Sb₄SiSe₄ (#164) | r2SCAN+D4 | visible light transmittance of a film 10 nm thick 12 % | hyperbolic bandwidth 0.00 eV | chroma √(a*² + b*²) 3 | color coordinate L* 82 | a* (redness/greenness) -2 | CIELAB b* 3
ordered AlAs₀.₅P₀.₅ (#160) | r2SCAN meta-GGA | largest eigenvalue of κ_lat (r2SCAN, phonon BTE, T = 300 K) 69.30 W/m-K
V₂AlN (#194), (101̄0) face | r2SCAN meta-GGA | WF 4.0 eV
Cu₂CdSnSe₃S (#8), temperature: 300, mass of: S, mass: 79.0 | Boltzmann equation in r2SCAN, with S's mass set to 79 (remark: without scattering by electrons) | κ_l,avg (300 K, BTE, r2SCAN, mass of one element modified) 4.65 W/m-K | r2SCAN Boltzmann-transport lattice thermal conductivity κ_l along the best-conducting direction at 300 K after mass substitution on one element 5.14 W/m-K | r2SCAN BTE phonon thermal conductivity κ_ph in the direction of poorest heat conduction at 300 K, with one element assigned a different mass 4.18 W/m-K | lattice thermal conductivity anisotropy κ_max/κ_min at 300 K with one element's mass changed (BTE, r2SCAN) 1.23 | orientationally averaged lattice thermal conductivity κ_l at 300 K with monoisotopic elements and mass substitution on one species (Peierls–Boltzmann equation, r2SCAN) 4.68 W/m-K | κ_ph,a (300 K, r2SCAN BTE, modified mass for one atomic species) 5.14 W/m-K
Y₂AuTe (#63) | r2SCAN+rVV10 | bulk modulus B 75 GPa
Ca(N₃)₂ (#70) | r2SCAN+rVV10 | shear elastic modulus 27 GPa | E 70 GPa
ordered Cd₀.₂Zn₀.₈Se (#82), temperature: 300 | r2SCAN+rVV10 | r2SCAN BTE lattice thermal conductivity along c at 300 K 7.95 W/m-K
HoGaO₃ (#62) | r2SCAN meta-GGA | ion-clamped dielectric constant (r²SCAN) 4.18
PtSiSb (Pbca) | HSE06 hybrid DFT | N_v*K* (electrons, HSE06) 2.5 | HSE06 electron effective mass along the lightest direction 0.35 m_0 | maximum eigenvalue of the electron effective mass tensor at the HSE06 level 2.10 m_0 | minimum same-k energy spacing from the lowest conduction band to the next near the conduction band minimum in HSE06 0.00 eV | assured electron complexity factor (HSE06) 2.5 | assured DOS mass m_d* for electrons from HSE06 1.13 m_0
Cu₇Zn₉ (#221) | r2SCAN meta-GGA | formation energy -0.1 eV atom⁻¹
GdV6Sn6 (P6/mmm), (10-11) surface | r2SCAN meta-GGA | γ_surf 1.4 J/m^2
Mo₂B₃ (#63), (170) face | r2SCAN meta-GGA | γ_surf 1.8 J/m^2
Li₃CaGa₂ (#12) | GGA-PBEsol | mass density 2.94 g/cm^3 | decomposition energy (negative if stable) 25 meV/atom | density of states at the Fermi level 0.36 per eV per atom
V₃CAs (#63), (010) face | r2SCAN meta-GGA | γ_surf 1.7 J/m^2
Pr₂Pd₃Ge₅ (#72) | r2SCAN meta-GGA | shear elastic modulus 48 GPa | E 126 GPa
KCuScTe₃ (#63) | r2SCAN meta-GGA | V/N 30 Å^3/atom
YPtSb (F-43m) | r2SCAN, for one domain at 0 K | magnitude of d_33 along [001] 0.0 pC/N
GdTiSbO6 (P312), temperature: 300 | Boltzmann equation in the hybrid HSE06 (remark: without scattering by spins) | average lattice thermal conductivity at 300 K from the Boltzmann transport equation (HSE06) 6.55 W/m-K | κ_L along the lowest-κ direction at 300 K (HSE06, BTE) 5.55 W/m-K | κ_L,max/κ_L,min at 300 K (HSE06, BTE) 1.27
Ta3GaSi (Pmc21), spin-orbit: if heavy | the Boltzmann equation for a metal (r2SCAN, scaled by Ziman's formula, with PBEsol's spin-orbit correction) | phonon-limited resistivity at 77 K from the Ziman formula (r2SCAN, including any spin-orbit correction) 6.65 μΩ-cm
MgGa₂SiN₄ (#31) | r2SCAN meta-GGA | mass density 4.69 g/cm^3 | decomposition energy (negative if stable) 6 meV/atom | cohesive energy (E_coh) 4.91 eV atom⁻¹
Bi₄As₃Se (#6) | the Boltzmann equation for a metal (r2SCAN, scaled by Ziman's formula, with PBEsol's spin-orbit correction) | phonon-limited resistivity at 77 K from the Ziman formula (r2SCAN, including any spin-orbit correction) 26.60 μΩ-cm
Cu6GeWS8 (F-43m) | r2SCAN meta-GGA | net magnetic moment μ 0.0 μB/atom
ordered Mg₀.₂Cd₀.₈S (#82) | PBEsol, with HSE06's band energies | μ(m*_DOS/m_0)^(3/2) for electrons 28 cm2/V·s | mobility of electrons parallel to the crystallographic c axis 320 cm2/V·s
C40 CrSi₂ (#180) | GGA-PBEsol | net magnetic moment μ 0.0 μB/atom